First-principles data

## Rb3Sm2TmTe6 (C2/m)
r2SCAN+rVV10 shifted to the HSE06 gap results
refractive index n (λ → ∞): 2.48
ε∞: 6.13
RI at 589 nm: 2.78
zero-frequency electronic birefringence Δn(0): 0.161
Δn at 589 nm: 0.294
direct absorption onset at α = 1 μm⁻¹: 2.80 eV

## Br₆NiRa₂ (#14)
r2SCAN+U+rVV10 results
theoretical electronic band gap: 2.69 eV

## AgCuY₃ (#63)
r2SCAN meta-GGA results
relative change in magnetic moment per unit volumetric strain, (dM/M)/(dV/V): -0.38
bulk modulus (K): 62.0 GPa

## BaRbS₄V (#11)
r2SCAN+rVV10 results
volume per atom: 28.2 Å³/atom

## SbScTe (#139)
r2SCAN+rVV10 results
Sc-site Vzz: -0.45 ×10²¹ V/m²
asymmetry parameter of the electric field gradient at Sc: 0.00
magnitude of the Sc quadrupole coupling constant: 2.39 MHz
highest ν_NQR(Sc): 0.511 MHz
Sb-site Vzz: -32.8 ×10²¹ V/m²
asymmetry parameter of the electric field gradient at Sb: 0.08

## PdRhSbSnSr (#129)
r2SCAN meta-GGA results
total DOS at the Fermi energy calculated with SOC: 0.46 per eV per atom

## As₂CaO₈Zn₂ (#2)
HSE06 hybrid DFT results
theoretical electronic band gap: 4.94 eV

## CaLaMn₂O₆ (#31)
HSE06 hybrid DFT results
theoretical electronic band gap: 0.00 eV

## PdSr₄Zn (#15)
r2SCAN meta-GGA results
mean Bader atomic volume of strontium: 29.3 Å3
mean Bader atomic volume of palladium: 56.0 Å3
mean Bader atomic volume of zinc: 48.8 Å3

## RhTe₈V₃ (#12)
r2SCAN+rVV10 results
Te 5p PDOS per atom integrated over occupied states: 4.2
band center ε_5p − EF of occupied Te states: -2.87 eV

## B₂NbO₆Yb (#148)
HSE06 hybrid DFT results
theoretical electronic band gap: 0.00 eV

## Al₅PdRhSr (#44)
r2SCAN meta-GGA results
optical absorption per unit volume of a small spherical particle in water between 400 and 700 nm: 23 μm²/μm³
optical absorption per unit volume of a small spherical particle in water between 700 and 1350 nm: 4.6 μm²/μm³

## AuBa₂Pt (#225)
r2SCAN meta-GGA results
optical absorption per unit volume of a small spherical particle in water between 400 and 700 nm: 14 μm²/μm³
optical absorption per unit volume of a small spherical particle in water between 700 and 1350 nm: 15 μm²/μm³

## AsCl₆K₂Rb (#146)
r2SCAN meta-GGA results
r2SCAN band gap before spin-orbit correction: 3.92 eV

## Cl₇Cs₃Pd₂ (#139)
r2SCAN+rVV10 results
theoretical direct band gap: 1.03 eV

## NaLiSnF6 (P-31c)
r2SCAN meta-GGA results
Na-site Vzz: -0.066 ×10²¹ V/m²
asymmetry parameter of the electric field gradient at Na: 0.00
magnitude of the Na quadrupole coupling constant: 0.166 MHz
highest ν_NQR(Na): 0.083 MHz
Li-site Vzz: -0.042 ×10²¹ V/m²
asymmetry parameter of the electric field gradient at Li: 0.00

## Ba2Ag5Ga3 (P-4m2)
r2SCAN meta-GGA results
imaginary part of the interband dielectric function at 3 eV: 5.7
imaginary part of the interband dielectric function at 5 eV: 5.2

## AlLa₂Pd (#123)
r2SCAN meta-GGA results
magnitude of the Pd quadrupole coupling constant: 11.3 MHz
highest ν_NQR(Pd): 3.38 MHz
Al-site Vzz: -1.49 ×10²¹ V/m²
asymmetry parameter of the electric field gradient at Al: 0.00
magnitude of the Al quadrupole coupling constant: 5.28 MHz
highest ν_NQR(Al): 1.58 MHz

## Mn2AuGa (P4/mmm)
r2SCAN meta-GGA results
maximum spin moment within an atomic sphere: 3.94 Bohr magnetons
total energy of the lowest non-AM ordering minus that of the lowest AM ordering: -187 meV per magnetic atom

## La₃N₄Th (#65)
r2SCAN meta-GGA results
resistivity–mean free path product along the worst axis: 24.7 ×10⁻¹⁶ Ω m²

## B₃Ca₄O₁₀Sm (#8)
r2SCAN meta-GGA results
mean Bader effective charge QB of Ca: 1.62 e
mean Bader effective charge QB of Sm: 2.22 e
mean Bader effective charge QB of B: 2.40 e
mean Bader effective charge QB of O: -1.59 e

## CuI₄Li₃ (#121)
r2SCAN+rVV10 results
electron band mass: 0.33 mₑ

## CsI₆Tl₂Y (#146)
r2SCAN+rVV10 results
mean Bader atomic volume of cesium: 40.9 Å3
mean Bader atomic volume of thallium: 34.2 Å3
mean Bader atomic volume of yttrium: 16.2 Å3
mean Bader atomic volume of iodine: 54.7 Å3

## AgIn₃Sr₄ (#123)
r2SCAN meta-GGA results
nearest-neighbour Sr–Ag distance: 3.43 angstrom
nearest-neighbour Sr–In distance: 3.49 angstrom